Q: What does HSE give for monoclinic RuAsP in P2/m?
A: The lattice constant a is 5.246 Å, the lattice constant b is 2.914 Å, the lattice constant c is 6.030 Å, the density is 7.459 g/cm³, the mean distance to the nearest neighbour is 2.364 Å and the β of the conventional cell is 91.71 °.
In the lab, RuAsP (loellingite, Pnnm) shows a density of 7.41 g/cm³ (298 K).

Q: What does GGA-PBEsol give for rhombohedral NaTbO2 in R-3m?
A: The lattice constant a is 3.409 Å, the lattice constant c is 16.54 Å, the density is 6.400 g/cm³ and the mean distance to the nearest neighbour is 2.351 Å.